First-principles data

r2SCAN+rVV10 run on a-HfO2 functionalized with OH at 6.7 groups/nm², surface Hf atom (bonded to 5 O, and to F of the adsorbate; 1.3 Å below the adsorbate-free surface's top heavy atom) beside reacted F2 (split into 2 × F (on Hf)), coverage 0.84 per nm² (remark: one small patch, and a learned potential made the glass; other products may be lower) finished: minimum Hf–O bond length = 1.98 Å, maximum Hf–O bond length = 2.19 Å, r(Hf_surf–F_ads) = 2.01 Å